Simulation summary

| formula | symmetry | case | functional | remark | ²⁹Si A-tensor principal component of least magnitude [MHz] | intermediate-magnitude principal value of the ²⁹Si hyperfine tensor [MHz] | largest-magnitude principal component of A(²⁹Si) [MHz] |
|---|---|---|---|---|---|---|---|
| Si (silicon) | - | interstitial Sc, charge +1, spin 1, about C3v symmetry, nucleus: Si with 4 Si at 2.31 to 2.44 Å and 1 Sc at 2.55 Å, 2.55 Å from the atom with the most spin | HSE | the ground state is unsure; the isotropic part lacks core polarization | 5.91 | 5.91 | 6.44 |
| beta-silicon nitride | - | Si self-interstitial, charge +3, spin 1/2, about Cs symmetry, nucleus: Si with 3 N at 1.74 to 1.93 Å and 1 Si at 2.46 Å, part of the defect and with the most spin | HSE | the isotropic part lacks core polarization | -1322 | -1332 | -1475 |
| 4H-SiC | P63mc | B on C's site, 4H polytype, charge 0, spin 1/2, on the quasi-cubic site of C, about C1 symmetry, nucleus: Si with 4 C at 1.88 to 1.90 Å, 4.77 Å from the atom with the most spin, mean of 2 alike | HSE | rough, as it's sensitive to the k-mesh; the isotropic part lacks core polarization | 1.11 | 11.1 | 11.6 |
| quartz (silica) | P3₂21, trigonal | interstitial N, charge 0, spin 1/2, about C1 symmetry, nucleus: Si with 4 O at 1.61 Å, 3.73 Å from the atom with the most spin | HSE | the isotropic part lacks core polarization | -0.64 | -0.79 | -1.52 |